{"compound": "Mg3Al2S6", "space_group": "R3", "system": "on the lattice of Mg3Al2Se6", "method": "HSE06", "calculated Eg [eV]": 3.48}
{"compound": "Ag2ZrWO6", "space_group": "R3", "method": "r2SCAN+rVV10", "remark": "doubtful: it includes the strain energy of another functional's geometry", "ΔEf [eV per atom]": -2.09}
{"compound": "Hg3Be2Te5", "space_group": "R-3m", "method": "r²SCAN", "remark": "doubtful: it includes the strain energy of another functional's geometry", "ΔEf [eV per atom]": 0.05}
{"compound": "Ni2VTaO6", "space_group": "R3", "method": "SevenNet-l3i5 (machine-learned potential)", "G_Hill [GPa]": 58.93, "polycrystalline Young's modulus (Hill) [GPa]": 159.4, "c11 [GPa]": 265.0, "c12 [GPa]": 152.2, "c13 [GPa]": 137.2, "c33 [GPa]": 245.5}
{"compound": "InAl4N2Sb3", "space_group": "R3m", "method": "r²SCAN", "mean atomic volume [Å³ per atom]": 22.1}
{"compound": "Y2ScInAs4", "space_group": "I-4m2", "method": "HSE06", "calculated Eg [eV]": 0.00}
{"compound": "LaKF4", "space_group": "P4/mmm", "method": "PBEsol", "ΔEf [eV per atom]": -3.75}
{"compound": "Zr2InN", "space_group": "P6_3/mmc", "method": "mBEEF", "density of states N(E) averaged over approximately EF ± 0.2 eV [states/eV per atom]": 0.404}